Crystal, Case, Theory, Remark, Defect charge stable across the Si bandgap [e]
a Si vacancy with added 4 H near the interface of SiO2 on Si(001) (model 2), 2.7 Å into the Si from interface 1, DFT-r2SCAN, one site in one model; shallow levels aren't counted, 0.00